Calculated properties

formula	system	method	remark	calculated mean energy of the majority-spin Sb p level in the gap (above the valence band edge) [eV]	calculated bottom of the majority-spin Sb p level in the gap (above the valence band edge) [eV]	calculated top of the majority-spin Sb p level in the gap (above the valence band edge) [eV]	occupancy f of the majority-spin gap level with Sb p character [%]	share on Sb of the majority-spin Sb p level in the gap [%]
4H-SiC (P63mc) doped with antimony to 3.0×10²¹ cm⁻³ (6.25% of the carbon sites)	charge-neutral periodic doping, hexagonal site bonded to 4 silicon atoms, cell fixed to the undoped r2SCAN lattice, dopant site symmetry 3m, no spin-orbit interaction	r2SCAN meta-GGA	not checked against measurements; another form is close in energy, and other methods may prefer it; the valence band edge is ill-defined	1.06	0.54	1.77	99	42